{"formula": "clean (111) surface of copper", "case": "HfCl4 adsorbed on a full inhibitor layer of CF3COOH (bound by CF3COOH → C2O2F3* + ½ H2; 6.1 per nm²), less one molecule per cell,, supercell area of 1.48 nm²", "xc": "r2SCAN+rVV10", "remark": "it binds more strongly between the inhibitors", "d_min(Hf_molecule–F_inhibitor) [Å]": 3.21, "elevation of the precursor's Hf above the highest non-hydrogen atom of the undisturbed layer [Å]": 1.1, "sum of the Bader net atomic charges over the adsorbed molecule [e]": 0.07}